{"compound": "Ir(111), with a quarter layer of O in fcc hollows (2×2)", "system": "surface Ir atom (bonded to 9 Ir, and to Cl of the adsorbate; 1.2 Å below the adsorbate-free surface's top heavy atom; one of 3 alike) beside reacted WCl6 (split into Cl5W (on Ir and O) and Cl (on Ir)), coverage 0.98 per nm²", "method": "PBEsol ΔSCF on r²SCAN+rVV10 geometries", "remark": "its lab check passed, but had no case like this; other products may be lower", "iridium 4f7/2 electron binding energy below the Fermi level after calibration against a single experimental peak [eV]": 60.62, "XPS chemical shift of Ir 4f7/2 from the substrate component [eV]": -0.19}